formula  case  theory  ¹⁴N nuclear quadrupole coupling constant [MHz]  site spin magnetisation (Voronoi-cell integration) [electrons]
wurtzite aluminium nitride  defect pair of Zn incorporated on the Al sublattice and Zn incorporated on the Al sublattice, charge +1, spin 3/2, about Cs symmetry, nucleus: N with 3 Al at 1.89 to 1.91 Å and 1 Zn at 2.17 Å, with the most spin, mean of 2 alike  r²SCAN on HSE06 geometries  4.57  0.509